crystal & space group & theory & remark & result \\
\hline
In3Al2N2P3 & Imm2 & PET-OMAD-S (machine-learned potential) & - & G$_{VRH}$ 39.56 GPa; VRH Young's modulus 104.2 GPa; ν$_H$ 0.317; H$_V$ (empirical estimate) 5.974 GPa; v$_L$ (polycrystal) 5.684 km/s; polycrystalline transverse sound velocity 2.943 km/s \\
Mo2 Ni3 Pt4 & C2/m, No. 12 & MACE-MPA-0 (machine-learned potential) & - & G$_{VRH}$ 107.0 GPa; VRH Young's modulus 284.1 GPa; ω$_{max}$(Γ) of the simulation cell 212.1 1/cm; ν$_H$ 0.327; v$_L$ (polycrystal) 5.246 km/s; polycrystalline transverse sound velocity 2.659 km/s \\
W6Mo & C2/m & PET-OMAD-S (machine-learned potential) & - & G$_{VRH}$ 115.1 GPa; VRH Young's modulus 305.0 GPa; ν$_H$ 0.325; v$_L$ (polycrystal) 4.943 km/s; polycrystalline transverse sound velocity 2.517 km/s; Debye temperature Θ$_D$ from the average sound velocity 335.7 K \\
Ca3 Hf2 N6 Ta1 & C2/m, No. 12 & PET-OMat-S (machine-learned potential) & - & G$_{VRH}$ 132.9 GPa; VRH Young's modulus 318.4 GPa; ν$_H$ 0.198; v$_L$ (polycrystal) 6.630 km/s; polycrystalline transverse sound velocity 4.068 km/s; Debye temperature Θ$_D$ from the average sound velocity 571.6 K \\
Ag4 Cu4 Pt3 Ru3 & P$\bar{1}$, No. 2 & SevenNet-l3i5 (machine-learned potential) & - & G$_{VRH}$ 39.27 GPa; VRH Young's modulus 108.4 GPa; ω$_{max}$(Γ) of the simulation cell 223.7 1/cm; energy relative to the composition-weighted average of Pt$_3$Ag$_2$Cu$_2$ and Ru$_3$Ag$_2$Cu$_2$ in their C2/m forms 7.154 meV per atom; ν$_H$ 0.380; v$_L$ (polycrystal) 4.052 km/s \\
As2 Au3 H3 La3 P1 & R3, No. 146 & PET-OMat-S+D3(BJ) (machine-learned potential) & - & G$_{VRH}$ 45.95 GPa; VRH Young's modulus 117.5 GPa; ω$_{max}$(Γ) of the simulation cell 1224 1/cm; energy relative to the composition-weighted average of LaAuAsH and LaAuPH in their P3m1 forms -2.626 meV per atom; ν$_H$ 0.278; v$_L$ (polycrystal) 4.021 km/s \\
Fe1 Pd4 Ru3 Sc8 & I4/mmm, No. 139 & SevenNet-0 (machine-learned potential) & - & G$_{VRH}$ 16.87 GPa; VRH Young's modulus 48.59 GPa; ω$_{max}$(Γ) of the simulation cell 257.1 1/cm; energy relative to the composition-weighted average of Sc$_2$RuPd and Sc$_2$FePd in their P4/mmm forms -1.193 meV per atom; ν$_H$ 0.440; v$_L$ (polycrystal) 4.761 km/s \\
Ag1 B1 O4 Zn2 & I$\bar{4}$2m, No. 121 & MACE-MPA-0 (machine-learned potential) & - & G$_{VRH}$ 49.71 GPa; VRH Young's modulus 133.9 GPa; C11 227.4 GPa; C12 143.0 GPa; C13 122.2 GPa; C33 143.0 GPa \\
Al1 Co1 Ti1 & P6$_3$/mmc, No. 194 & EAM (force field) & doubtful: it relaxed to a cell whose proportions differ from the given one's by over 8% & G$_{VRH}$ 19.32 GPa; VRH Young's modulus 54.15 GPa; C11 124.8 GPa; C12 91.83 GPa; C13 43.87 GPa; C33 220.6 GPa \\
As1 Cd1 Ga1 Se1 & R3m, No. 160 & PBEsol & - & G$_{VRH}$ 26.78 GPa; VRH Young's modulus 69.84 GPa; C11 96.03 GPa; C12 38.07 GPa; C13 36.98 GPa; C33 119.5 GPa \\
Co1 Sn1 Tc1 Ti1 & F$\bar{4}$3m, No. 216 & MACE-MPA-0 (machine-learned potential) & - & G$_{VRH}$ 85.66 GPa; VRH Young's modulus 223.5 GPa; C11 290.4 GPa; C12 140.5 GPa; C44 93.65 GPa; ν$_H$ 0.304 \\
ordered Sr$_{0.25}$Ca$_{0.75}$ZnO$_2$ & Pm, No. 6 & rigid-ion Morse (force field) & - & G$_{VRH}$ 49.46 GPa; VRH Young's modulus 123.7 GPa; ω$_{max}$(Γ) of the simulation cell 764.7 1/cm; energy relative to the composition-weighted average of SrZnO$_2$ and CaZnO$_2$ in their Pnma forms 14.27 meV per atom; ν$_H$ 0.251; v$_L$ (polycrystal) 5.477 km/s \\
Fe3AlSi2 & P4/mmm & MACE-MPA-0 (machine-learned potential) & - & G$_{VRH}$ 142.2 GPa; VRH Young's modulus 363.1 GPa; C11 446.8 GPa; C12 180.2 GPa; C13 190.9 GPa; C33 417.2 GPa \\
Cl3 In1 & C2/m, No. 12 & r2SCAN+D3(BJ) & - & G$_{VRH}$ 9.24 GPa; VRH Young's modulus 23.50 GPa; ν$_H$ 0.271 \\
ordered Ca$_3$Sn$_{0.25}$Si$_{0.75}$O & Im$\bar{3}$m, No. 229 & PBEsol & - & G$_{VRH}$ 52.01 GPa; VRH Young's modulus 122.8 GPa; ω$_{max}$(Γ) of the simulation cell 383.6 1/cm; ν$_H$ 0.180; v$_L$ (polycrystal) 6.662 km/s; polycrystalline transverse sound velocity 4.160 km/s \\
Ba2 Ni1 O6 U1 & Fm$\bar{3}$m, No. 225 & PBEsol+U & - & G$_{VRH}$ 56.01 GPa; VRH Young's modulus 146.8 GPa; C11 200.1 GPa; C12 93.20 GPa; C44 57.80 GPa; maximum atom-resolved spin moment 1.435 μB \\
Al1 As1 Ga3 N2 P1 & Pm, No. 6 & PBEsol & - & G$_{VRH}$ 62.01 GPa; VRH Young's modulus 157.9 GPa; energy relative to the composition-weighted average of Ga$_3$AlP$_3$As and Ga$_3$AlN$_3$As in their Pm forms 15.57 meV per atom; ν$_H$ 0.273; H$_V$ (empirical estimate) 9.364 GPa; v$_L$ (polycrystal) 6.355 km/s \\
RbTlIn2I2Cl2 & P2/m & PBEsol & - & G$_{VRH}$ 6.17 GPa; VRH Young's modulus 16.56 GPa; ω$_{max}$(Γ) of the simulation cell 105.5 1/cm; ν$_H$ 0.342; v$_L$ (polycrystal) 2.365 km/s; polycrystalline transverse sound velocity 1.160 km/s \\
Hg3SSe2 & Cmc21 & SOGGA & - & G$_{VRH}$ 14.15 GPa; VRH Young's modulus 39.13 GPa; ν$_H$ 0.383; v$_L$ (polycrystal) 3.053 km/s; polycrystalline transverse sound velocity 1.331 km/s; Debye temperature Θ$_D$ from the average sound velocity 148.4 K \\
RbKMgH4 & I4mm & PBEsol & - & G$_{VRH}$ 16.37 GPa; VRH Young's modulus 39.34 GPa; C11 48.26 GPa; C12 13.59 GPa; C13 10.02 GPa \\
YPdAs & Pnma & PET-OMAD-S (machine-learned potential) & - & G$_{VRH}$ 54.02 GPa; VRH Young's modulus 139.3 GPa; ν$_H$ 0.289; v$_L$ (polycrystal) 4.770 km/s; polycrystalline transverse sound velocity 2.596 km/s; Debye temperature Θ$_D$ from the average sound velocity 325.1 K \\
Co2 Fe5 Mn1 Ni2 & P4mm, No. 99 & PET-OMat-S (machine-learned potential) & - & G$_{VRH}$ 68.32 GPa; VRH Young's modulus 172.0 GPa; C11 272.3 GPa; C12 11.61 GPa; C13 86.45 GPa; C33 161.3 GPa \\
Au1 Ti1 Zr2 & P4/mmm, No. 123 & EAM (force field) & - & G$_{VRH}$ 27.15 GPa; VRH Young's modulus 75.57 GPa; C11 166.0 GPa; C12 78.09 GPa; C13 109.0 GPa; C33 125.9 GPa \\
Al1 Au4 Pd1 & Amm2, No. 38 & EAM (force field) & - & G$_{VRH}$ 30.79 GPa; VRH Young's modulus 86.41 GPa; ν$_H$ 0.403; v$_L$ (polycrystal) 3.510 km/s; polycrystalline transverse sound velocity 1.415 km/s; Debye temperature Θ$_D$ from the average sound velocity 187.1 K \\
PbSnO3 & R3c & r²SCAN & - & G$_{VRH}$ 68.93 GPa; VRH Young's modulus 177.0 GPa; C11 252.7 GPa; C12 119.5 GPa; C13 74.26 GPa; C33 204.8 GPa \\
La3CeCu2O8 & Amm2 & MACE-MPA-0 (machine-learned potential) & - & G$_{VRH}$ 54.66 GPa; VRH Young's modulus 144.7 GPa; ω$_{max}$(Γ) of the simulation cell 519.3 1/cm; energy relative to the composition-weighted average of La$_2$CuO$_4$ and Ce$_2$CuO$_4$ in their I4/mmm forms -55.22 meV per atom; ν$_H$ 0.324; v$_L$ (polycrystal) 5.561 km/s \\
ordered ZnSiAs$_{1.5}$P$_{0.5}$ & C2, No. 5 & PET-OMAD-S (machine-learned potential) & - & G$_{VRH}$ 45.19 GPa; VRH Young's modulus 113.2 GPa; energy relative to the composition-weighted average of ZnSiP$_2$ and ZnSiAs$_2$ in their I$\bar{4}$2d forms 3.049 meV per atom; ν$_H$ 0.253; v$_L$ (polycrystal) 5.541 km/s; polycrystalline transverse sound velocity 3.188 km/s \\
ordered Lu$_2$Zr$_{0.5}$Ti$_{1.5}$O$_7$ & R$\bar{3}$m, No. 166 & MACE-MPA-0 (machine-learned potential) & - & G$_{VRH}$ 96.76 GPa; VRH Young's modulus 247.6 GPa; ω$_{max}$(Γ) of the simulation cell 787.0 1/cm; ν$_H$ 0.279; v$_L$ (polycrystal) 6.552 km/s; polycrystalline transverse sound velocity 3.626 km/s \\
FeRh2Al8 & Immm & MACE-MPA-0 (machine-learned potential) & not the ground state & G$_{VRH}$ 57.93 GPa; VRH Young's modulus 151.7 GPa; ν$_H$ 0.309; v$_L$ (polycrystal) 6.503 km/s; polycrystalline transverse sound velocity 3.417 km/s; Debye temperature Θ$_D$ from the average sound velocity 466.2 K \\
At1 Cl3 & Cmc2$_1$, No. 36 & PET-MAD-S 1.6+D3(BJ) (machine-learned potential) & - & G$_{VRH}$ 5.08 GPa; VRH Young's modulus 13.40 GPa; ν$_H$ 0.318 \\
Al3B3N3SbP2 & P31m & MACE-MPA-0 (machine-learned potential) & - & G$_{VRH}$ 55.02 GPa; VRH Young's modulus 139.6 GPa; ω$_{max}$(Γ) of the simulation cell 654.1 1/cm; energy relative to the composition-weighted average of AlBNP and AlBNSb in their P3m1 forms 16.97 meV per atom; ν$_H$ 0.269; v$_L$ (polycrystal) 6.872 km/s \\
VMo2 & P21/m & PET-OMAD-S (machine-learned potential) & - & G$_{VRH}$ 77.01 GPa; VRH Young's modulus 208.0 GPa; ν$_H$ 0.351; v$_L$ (polycrystal) 6.017 km/s; polycrystalline transverse sound velocity 2.885 km/s; Debye temperature Θ$_D$ from the average sound velocity 395.8 K \\